Calculated properties

vertically stacked bilayer of PtSSe over SnS2 (PtSSe ordered S-Pt-Se from below) in AbC BcA stacking, sites lettered from the bottom, anions in capitals, strained to a common lattice
functional: rev-vdW-DF2
remark: not checked against measurements
electrostatic potential step (vacuum above minus below): 662.4 mV
interlayer shear mode of rigid layers: 18.3 cm-1
interlayer breathing mode of rigid layers: 32.5 cm-1

bilayer of GaSe-type Ga2SSe (Se-Ga-Ga-S from the bottom) on GaS in AbbA AbbA stacking, sites lettered from the bottom, anions in capitals, strained to a common lattice
functional: HSE06-D3(BJ) on r2SCAN+rVV10 geometries
remark: not checked against measurements
electrostatic potential step (vacuum above minus below): -233.1 mV

bilayer of H-WSTe (S-W-Te from the bottom) midway between AbA BaB and AbA CbC stacking, sites lettered from the bottom, anions in capitals
functional: rev-vdW-DF2
remark: not checked against measurements; rough, as the gap is nearly or fully closed
electrostatic potential step (vacuum above minus below): 2575.9 mV

a bilayer of GaSe-type Ga2SSe (S-Ga-Ga-Se from the bottom) in AbbA BccB stacking, sites lettered from the bottom, anions in capitals
functional: optB86b-vdW
remark: not checked against measurements
electrostatic potential step (vacuum above minus below): 476.2 mV
interlayer shear mode of rigid layers: 14.9 cm-1
interlayer breathing mode of rigid layers: 27.0 cm-1

bilayer of GaSe-type Ga2SeTe (Te-Ga-Ga-Se from the bottom) on SnSe2 midway between AbC AccA and AbC BaaB stacking, sites lettered from the bottom, anions in capitals, strained to a common lattice
functional: HSE06-D3(BJ) on r2SCAN+rVV10 geometries
remark: not checked against measurements
electrostatic potential step (vacuum above minus below): -234.9 mV

bilayer of PtSSe (S-Pt-Se from the bottom) on GaS in AbbA AbC stacking, sites lettered from the bottom, anions in capitals, strained to a common lattice
functional: HSE06-D3(BJ) on r2SCAN+rVV10 geometries
remark: not checked against measurements
electrostatic potential step (vacuum above minus below): 732.3 mV

an antiparallel bilayer of CdCl2 on SnSe2 in AbC BaC stacking, sites lettered from the bottom, anions in capitals, strained to a common lattice
functional: HSE06-D3(BJ) on r2SCAN+rVV10 geometries
remark: not checked against measurements
electrostatic potential step (vacuum above minus below): 68.0 mV

ZrSSe(S-Zr-Se)/SnS2, halfway between AbC AbC and AbC BcA, ZrSSe on top and its atoms listed from the bottom, sites lettered from the bottom, anions in capitals, strained to a common lattice
functional: rev-vdW-DF2
remark: not checked against measurements
electrostatic potential step (vacuum above minus below): 9.6 mV